Q: What does PET-MAD-S 1.6 (machine-learned potential) give for MgBe4SSe4 in No. 44?
A: The lowest optical-branch frequency at the BZ center (negative for an imaginary mode) is 73.19 1/cm.